formula; symmetry; case; method; aggregate shear-wave velocity VS [km/s]; Debye temperature from elastic constants [K]
WCoNiCu; Pmmm; -; PBEsol; 1.893; 280.7
Ag2Sb2MnSe6; C2; ordering with C2 symmetry, 44% of pairs unlike; MACE-MPA-0 (machine-learned potential); 1.525; 174.9
Cs4Pd2Te3Se; C2/m; ordering with Cm symmetry, 0% of pairs unlike; MACE-MPA-0 (machine-learned potential); 1.035; 103.1
VMo3B4; Cmc21; Cmc21 order with 50% unlike pairs; PET-OMAD-S (machine-learned potential); 4.529; 698.0
Li3CuI4; Amm2; -; PBEsol; 1.230; 132.7
CsAgO2; Pmmm; -; PBEsol; 1.912; 237.7
BaSrGa2; C2; -; PET-MAD-S 1.6 (machine-learned potential); 1.659; 166.1
CuGeF6; P-3; -; SevenNet-0 (machine-learned potential); 2.220; 306.7